| crystal | space group | method | result |
|---|---|---|---|
| (11$\bar{1}$)-oriented Hf$_{3}$OZr surface | Cm | r2SCAN meta-GGA | surface formation energy 2.07 J/m² |
| CsGaS2-mC16 | C2/c | HSE06 hybrid DFT | calculated bandgap 4.29 eV |